Within r2SCAN, rhombohedral Br₆IRb (R3̄m) (remark: doubtful) is found to have a conduction-band effective mass of 0.19 m_e.